DFT results

At the r2SCAN meta-GGA level, barium aluminum rhodium oxide (BaAlRhO4) (space group Pc) shows a net magnetic moment μ of 0.00 μB per atom. According to r2SCAN meta-GGA, Nb7C2 (space group C2/m) has a ΔHf of -0.33 eV per atom. At the r2SCAN+rVV10 level, zinc zirconium sulfide (Zn3ZrS5) (space group Pnma) shows a ΔHf of -1.23 eV per atom. At the r2SCAN+U level, manganese molybdenum oxide (Mn2MoO6) (space group P312) shows a net magnetic moment μ of 0.22 μB per atom.